Simulation summary

Q: What does RPBE//rev-vdW-DF2 give for the elementary step SiH3CH3* → SiH2CH3* + H* on CoSi(100) (Co/Si termination, PF3 precoverage 4.3 nm⁻²) (cell cross-section 1.17 nm^2) (remark: not checked against measurements)?
A: The reaction energy (each species adsorbed separately) is 0.21 eV.

Q: What does optB88-vdW//rev-vdW-DF2 give for the reaction Zr(CH2)* → Zr* + CH2* on Al-terminated D023-ZrAl3(110) (remark: this method puts whole depositions too far uphill)?
A: The reaction energy (each species adsorbed separately) is -0.02 eV.

Task: estimate the optB88-vdW//rev-vdW-DF2 result for the dissociation of SiHN(CH2CH(CH3)(O))(CH3)2* into dmap* and SiH* on the Ni(111) surface (dmap: 1-dimethylamino-2-propoxide) (remark: not checked against measurements).
Answer: reaction energy (each species adsorbed separately) -0.43 eV

Task: estimate the r2SCAN on r2SCAN+rVV10 geometries result for the reaction La-O + CH3OH → La-OCH3 + H-O of one molecule with one La-O bond in LaAlO3 (amorphous) (avg. over 3 typical bond sites) (remark: the same calculation in r2SCAN+rVV10 missed its lab check on reaction energies; a learned potential made the glass; the search is unsure in glasses with a metal; many such bonds gave no path; at some sites the attacked bond doesn't fully break; at some sites it includes a lasting rearrangement of the glass).
Answer: reaction energy (from the free gas and the empty glass, negative if favourable) 2.07 eV

Q: What does r2SCAN+rVV10//rev-vdW-DF2 give for bond cleavage in CHNH2* yielding NH2* and CH* on the Sc/Si-terminated (010) facet of ScSi (axes chosen so that c < a < b) (remark: not checked against measurements)?
A: The reaction energy (each species adsorbed separately) is -1.61 eV.

Q: What does rev-vdW-DF2 give for loss of one H atom from adsorbed AlH(CH3)Cl to the surface, forming Al(CH3)Cl* and H*, on Al-terminated NiAl(100) (remark: this method puts whole depositions too far uphill)?
A: The reaction energy (each species adsorbed separately) is 0.00 eV.

Task: estimate the r2SCAN+rVV10 result for the reaction H2O(g) → OH* + H* (dissociative adsorption) at two atoms of one trimer (bare As and bare As) on clean (111)B surface of GaAs with 2×2 reconstruction (periodic surface cell, 1.66 nm²) (remark: not checked against measurements; other bonds change too).
Answer: reaction energy (from the separated reactants to the product) 1.81 eV

Q: What does optB88-vdW//rev-vdW-DF2 give for H loss from adsorbed HCOOH to give COOH* and H* on Ir(111) after preadsorption of 1.9 C5H5 per nm² (cell cross-section 1.61 nm^2) (remark: not checked against measurements; the layer has a lower arrangement that the search missed)?
A: The reaction energy (each species adsorbed separately) is -0.82 eV.

Q: What does r2SCAN+rVV10//rev-vdW-DF2 give for the dissociation of adsorbed CH3CH2OH into adsorbed CH2CH2OH and H on Cl-precovered Mo(110) (8.9 Cl atoms per nm²) (cell cross-section 1.12 nm^2) (remark: not checked against measurements; the layer rearranges into a higher form than its reference, and a lower one may exist)?
A: The reaction energy (each species adsorbed separately) is 0.93 eV.

Q: What does r2SCAN+rVV10//rev-vdW-DF2 give for the reaction CH3CH* → CH2CH* + H* on Al-terminated Ni2Al3(10-11) (remark: not checked against measurements)?
A: The reaction energy (each species adsorbed separately) is 0.04 eV.

Q: What does RPBE//rev-vdW-DF2 give for the reaction CH3N(CH)CH2* → CH3NCH2* + CH* on Pt(111) (remark: not checked against measurements)?
A: The reaction energy (each species adsorbed separately) is 0.21 eV.

Task: estimate the rev-vdW-DF2 result for the reaction CH2CH* → CH2* + CH* on Si/Ti-terminated Ti5Si3(0001) (remark: not checked against measurements; the program warned about an electronic state).
Answer: reaction energy (each species adsorbed separately) -0.42 eV

Q: What does optB88-vdW//rev-vdW-DF2 give for CH2CH* → CH2* + CH* on the Al/Cu-terminated η2-CuAl(001) surface, indexed with b < c < a (remark: not checked against measurements)?
A: The reaction energy (each species adsorbed separately) is 0.02 eV.

Task: estimate the r2SCAN on r2SCAN+rVV10 geometries result for the reaction Se-Se + H2 → Se-H + H-Se of one molecule with one Se-Se bond in GeSe2 (amorphous) (at one 2.31 Å bond picked for a low transition state and for a low product, with the attacked Se bonded to 1 Se and 1 Ge, and the leaving Se to 1 Se and 1 Ge at an angle of 100° to the bond) (remark: the same calculation in r2SCAN+rVV10 missed its lab check on reaction energies; a learned potential made the glass).
Answer: reaction energy (from the free gas and the empty glass, negative if favourable) -0.23 eV

Task: estimate the rev-vdW-DF2 result for H loss from adsorbed CH3OH to give CH2OH* and H* on Ru(10-15) after preadsorption of 1.8 C5H5 per nm² (cell cross-section 1.69 nm^2) (remark: not checked against measurements).
Answer: reaction energy (each species adsorbed separately) -0.29 eV

Q: What does HSE06-D3(BJ)//r2SCAN+rVV10 give for the etch step (*N)2(*NH)Ge(NH2) + HCl(g) → (*N)2(*NH)GeCl + NH3(g) (HCl replacing NH2; Ge in place of the reacting Si atom) on β-Si3N4(0001) surface with 6.0 NH2 groups and 6.0 NH groups per nm² (supercell cross-section 1.50 nm²) (remark: not checked against measurements)?
A: The reaction energy (from the separated reactants to the separated products) is -0.69 eV, the reaction energy (from the separated reactants to the adsorbed products, before desorption) is -0.95 eV and the desorption energy of the gaseous product is 0.26 eV.

Task: estimate the r2SCAN+rVV10//rev-vdW-DF2 result for the reaction Zr(CH3O)(MeCp)2(CH3)* → Zr(MeCp)2(CH3)* + CH3O* on Si-terminated ZrSi2(021) (axes c < a < b) (remark: this method puts whole depositions too far uphill).
Answer: reaction energy (each species adsorbed separately) -0.62 eV

Task: estimate the RPBE//rev-vdW-DF2 result for the reaction Mo((CH3)3CN)2(NH2)* → Mo((CH3)3CN)(NH2)* + (CH3)3CN* on Mo/N-terminated β-Mo2N(001) (remark: this method puts whole depositions too far uphill; the program warned about an electronic state).
Answer: reaction energy (each species adsorbed separately) -0.06 eV

Q: What does optB88-vdW//rev-vdW-DF2 give for the reaction SiCl* → Cl* + Si* on Si-terminated NbSi2(10-12) precovered with 3.9 N per nm² (cell cross-section 1.53 nm^2) (remark: not checked against measurements; the surface itself rearranges; the layer rearranges into a lower form than its reference; the layer has a lower arrangement that the search missed; the search may have missed a lower arrangement of the layer)?
A: The reaction energy (each species adsorbed separately) is 0.01 eV.

Task: estimate the optB88-vdW//rev-vdW-DF2 result for the reaction SiH2I2* → SiHI2* + H* on Ni/Si-terminated NiSi(111) precovered with 5.2 I per nm² (1.16 nm² cell) (remark: not checked against measurements; it may split as it lands; the layer rearranges into a higher form than its reference, and a lower one may exist; an adsorbed state may be short-lived).
Answer: reaction energy (each species adsorbed separately) 0.27 eV

Q: What does optB88-vdW//rev-vdW-DF2 give for the reaction SiICH3* → SiCH3* + I* on Mo/Si-terminated tetragonal MoSi2(110) (remark: not checked against measurements)?
A: The reaction energy (each species adsorbed separately) is -0.47 eV.

Q: What does HSE06-D3(BJ)//r2SCAN+rVV10 give for the ligand transfer F* + HBr → Br* + HF, which hands Br to a top Hf atom (originally bonded to 5 F and 3 O) on fluorinated monoclinic HfO2(-111), with 18.3 F per nm² (1.31 nm² cell) (remark: not checked against measurements; a surface atom is also pulled from its site; other bonds change too; the starting site has a lower form; the surface is metastable, as it has a lower form)?
A: The reaction energy (from the separated reactants to the adsorbed products, before desorption) is -0.21 eV.

Q: What does optB88-vdW//rev-vdW-DF2 give for Si2H6(ads) → 2 SiH3(ads) on TaSi2(10-12) (Si-terminated) with a preadsorbed I coverage of 6.5 nm⁻² (cell cross-section 1.53 nm^2) (remark: not checked against measurements; the surface itself rearranges; an adsorbed state may be short-lived; the layer rearranges into a higher form than its reference, and a lower one may exist; the search may have missed a lower arrangement of the layer)?
A: The reaction energy (each species adsorbed separately) is 1.73 eV.

Q: What does RPBE//rev-vdW-DF2 give for the reaction Al(CH3CH(CH2)CH3)(acac)* → Al(acac)* + CH3CH(CH2)CH3* on Al/Cu-terminated θ-CuAl2(101) (acac: acetylacetonate) (remark: this method puts whole depositions too far uphill)?
A: The reaction energy (each species adsorbed separately) is 0.53 eV.

Q: What does optB88-vdW//rev-vdW-DF2 give for the decomposition of chemisorbed or physisorbed RuCl2 to surface-bound RuCl and Cl on Al/Ru-terminated RuAl(110) (remark: this method puts whole depositions too far uphill)?
A: The reaction energy (each species adsorbed separately) is -0.25 eV.

Task: estimate the r2SCAN+rVV10//rev-vdW-DF2 result for the elementary step CHCCH(CH)O* + * → CHCHO* + CHC* on Rh(100) (remark: not checked against measurements).
Answer: reaction energy (each species adsorbed separately) -1.03 eV

Q: What does rev-vdW-DF2//r2SCAN+rVV10 give for the etch step SF4(g) → F (on 3 La) + SF3 (on 2 La and 1 O), with the surface's La-O formed (SF4 breaking its S-F bond) on unpassivated hexagonal La2O3(0001) (supercell cross-section 1.20 nm²) (remark: not checked against measurements)?
A: The reaction energy (from the separated reactants to the product) is -1.64 eV.

Task: estimate the HSE06-D3(BJ)//r2SCAN+rVV10 result for the reaction O-H* + BCl3 → O-BCl2* + HCl (first ligand exchange) on α-Al2O3(0001) after chlorination, with 5.1 terminal Cl/nm² and 5.1 bridging OH/nm² (slab area 1.37 nm² per cell) (remark: not checked against measurements; other bonds change too).
Answer: reaction energy (from the separated reactants to the separated products) 0.85 eV, reaction energy (from the separated reactants to the adsorbed products, before desorption) 0.69 eV and desorption energy of the gaseous product 0.16 eV

Task: estimate the ωB97M-V//r2SCAN+rVV10 result for the reaction O-VO(OiPr)2* → O-VHO(OiPr)* + Me2C=O (β-hydride elimination; following O-H* + VO(OiPr)3 → O-VO(OiPr)2* + iPrOH; the grafted V is bonded to one O of the surface) on α-cristobalite SiO2(101) with single silanols (one OH per surface Si) at 4.9 per nm² (periodic surface cell, 1.63 nm²) (remark: not checked against measurements).
Answer: reaction energy (to the separated products) 2.36 eV, reaction energy (to the separated products, at the best site found) 2.14 eV, reaction energy (to the adsorbed products, before desorption) 1.53 eV and desorption energy of the gaseous product 0.83 eV

Q: What does RPBE//r2SCAN+rVV10 give for the reaction F* + H* → HF(g) (recombinative desorption) at two top atoms that face each other across a trough (Ge-F and Ge-H) on otherwise H-covered Si(110) (1.25 nm² cell) (remark: not checked against measurements)?
A: The reaction energy (to the separated products) is 1.70 eV, the reaction energy (to the adsorbed products, before desorption) is 1.66 eV and the desorption energy of the gaseous product is 0.04 eV.

Q: What does optB88-vdW//rev-vdW-DF2 give for the reaction SiH3CH3* → CH3* + SiH3* on Si-terminated NiSi2(111) precovered with 5.2 CH3 per nm² (cell cross-section 1.15 nm^2) (remark: not checked against measurements)?
A: The reaction energy (each species adsorbed separately) is -0.34 eV.

Task: estimate the RPBE//rev-vdW-DF2 result for the reaction H2* + Cl* → HCl* + H* on Al/Ir-terminated IrAl(110) precovered with 7.8 Cl per nm² (1.02 nm² cell) (remark: not checked against measurements; the layer rearranges into a higher form than its reference, and a lower one may exist).
Answer: reaction energy (each species adsorbed separately) -0.96 eV